First-principles data

| compound | case | method | remark | result |
|---|---|---|---|---|
| clean ruthenium (0001) surface | (1-ethyl-1,4-cyclohexadiene)(ethylbenzene)ruthenium adsorbed on a full inhibitor layer of (dimethylamino)trimethylsilane (bound by SiMe3(NMe2) → SiC5H14N* + ½ H2; 1.9 per nm²), less one molecule per cell,, supercell area 1.57 nm², p_gas = 10 Pa | transition-state theory on optB88-vdW//r2SCAN+rVV10 | not checked against measurements; with estimated vibrations | lg θ_eq for molecular adsorption at 250 °C, with no reactions considered -0.8 |
| OH-terminated amorphous SiO2 (4.1 OH nm⁻²) | Mo(CO)6 adsorbed, supercell area 1.45 nm², p_gas = 10 Pa | transition-state theory on optB88-vdW//r2SCAN+rVV10 | not checked against measurements; one patch of a glass that a learned potential made; the slab has a lower form | lg θ_eq for molecular adsorption at 250 °C, with no reactions considered -5.3 |
| clean TiN(100) | HfCl4 adsorbed on a full inhibitor layer of acetylacetone (enol) (bound by Hacac → C5H7O2* + ½ H2; 3.4 per nm²), less one molecule per cell,, supercell area 1.78 nm², p_gas = 10 Pa | transition-state theory on optB88-vdW//r2SCAN+rVV10 | not checked against measurements; it binds more strongly between the inhibitors; with estimated vibrations | lg θ_eq for molecular adsorption at 250 °C, with no reactions considered -8.9 |
| bare Mo(110) | MoO2Cl2 adsorbed on a full inhibitor layer of trimethoxy(phenyl)silane (bound by SiPh(OMe)3 → SiC9H13O3* + ½ H2; 1.3 per nm²), less one molecule per cell,, 1.54 nm² cell, gas at 10 Pa | transition-state theory on r2SCAN+rVV10 | not checked against measurements; with estimated vibrations | lg θ_eq for molecular adsorption at 400 °C, with no reactions considered 0.0 |
| clean tungsten (110) surface | (cyclopentadienyl)tris(dimethylamido)hafnium adsorbed on a full inhibitor layer of thiophene (bound by thiophene → C4H4S*; 2.7 per nm²), less one molecule per cell,, supercell area 1.48 nm², p_gas = 10 Pa | transition-state theory on rev-vdW-DF2//r2SCAN+rVV10 | not checked against measurements; its electronic state is in doubt; with estimated vibrations | lg θ_eq for molecular adsorption at 250 °C, with no reactions considered -7.5 |
| OH-terminated amorphous Al2O3 (7.2 OH nm⁻²) | Hf(NO3)4 adsorbed, supercell area 1.11 nm², p_gas = 10 Pa | transition-state theory on HSE06-D3(BJ)//r2SCAN+rVV10 | not checked against measurements; includes a surface proton's move; one patch of a glass that a learned potential made; the slab has a lower form | lg θ_eq for molecular adsorption at 250 °C, with no reactions considered 0.0 |
| β-Si3N4(0001) with surface group densities of 6.0 nm⁻² (OH) and 6.0 nm⁻² (NH) | 3-hexyne adsorbed, supercell area 1.50 nm², p_gas = 10 Pa | transition-state theory on r2SCAN+rVV10 | not checked against measurements; the slab has a lower form | lg θ_eq for molecular adsorption at 250 °C, with no reactions considered -7.3 |
| OH-terminated amorphous HfO2 (6.7 OH nm⁻²) | MoCl5 adsorbed on a full inhibitor layer of butylphosphonic acid (bound by BuPO3H2 + OH* → PC4H10O3* + H2O; 3.3 per nm²), less one molecule per cell,, supercell area 1.19 nm², p_gas = 10 Pa | transition-state theory on r2SCAN+rVV10 | not checked against measurements; one patch of a glass that a learned potential made; with estimated vibrations | lg θ_eq for molecular adsorption at 400 °C, with no reactions considered -4.7 |
| bare Cu(111) | CF3C2H4SH adsorbed, 0.88 nm² cell, gas at 10 Pa | transition-state theory on rev-vdW-DF2//r2SCAN+rVV10 | this method missed its lab check on desorption | lg θ_eq for molecular adsorption at 250 °C, with no reactions considered -6.9 |
| hydroxylated monoclinic ZrO2(-111) with 4.5 bridging OH nm⁻² | MoO2Cl2 adsorbed on a full inhibitor layer of butanal (bound by butanal + H* → C4H9O*; 3.0 per nm²), less one molecule per cell,, supercell area 1.33 nm², p_gas = 10 Pa | transition-state theory on HSE06-D3(BJ)//r2SCAN+rVV10 | not checked against measurements; with estimated vibrations | lg θ_eq for molecular adsorption at 400 °C, with no reactions considered 0.0 |
| amorphous MoO3 with an OH density of 4.1 nm⁻², as a model of native Mo oxide | HfCl4 adsorbed on a full inhibitor layer of aniline (bound by aniline + OH* → C6H6N* + H2O; 2.7 per nm²), less one molecule per cell,, supercell area 1.46 nm², p_gas = 10 Pa | transition-state theory on HSE06-D3(BJ)//r2SCAN+rVV10 | not checked against measurements; one patch of a glass that a learned potential made; with estimated vibrations | lg θ_eq for molecular adsorption at 250 °C, with no reactions considered -2.4 |